Computed values

* gaseous Ru(Me-amd)2(CO), name: carbonylbis(N,N'-dimethylacetamidinato)ruthenium: ωB97M-V//ωB97X-D3(BJ) contribution of ruthenium 4d atomic orbitals to the molecular orbital holding the excess electron in the rearranged anion 78 %, contribution of ruthenium 5s atomic orbitals to the molecular orbital holding the excess electron in the rearranged anion 17 %, RMS radius of the excess-electron orbital in the rearranged anion 1.4 Å
* gaseous Ru(MeCp)(dmpd), name: (2,4-dimethylpentadienyl)(methylcyclopentadienyl)ruthenium: ωB97M-V//ωB97X-D3(BJ) (remark: the ion is at best metastable) contribution of ruthenium 4d atomic orbitals to the molecular orbital holding the excess electron in the rearranged anion 49 %, contribution of carbon 2p atomic orbitals to the molecular orbital holding the excess electron in the rearranged anion 38 %, contribution of ruthenium 5s atomic orbitals to the molecular orbital holding the excess electron in the rearranged anion 6 %, RMS radius of the excess-electron orbital in the rearranged anion 2.0 Å